| compound | space group | theory | volume [Å³/atom] |
|---|---|---|---|
| KNa2Au3As2 | No. 166 | LAK | 26.0 |